compound, space group, case, theory, E_strained − E_unstrained [meV per atom], uniaxial tensile stress (negative in compression) [GPa]
Ta3NbSe16I2, F222, +2% uniaxial strain along [001], PET-OMat-S+D3(BJ) (machine-learned potential), 1.654, 0.987
Co6MoNb, #187, -3.6% uniaxial strain along [11-20], PET-OMat-S (machine-learned potential), 16.24, -12.84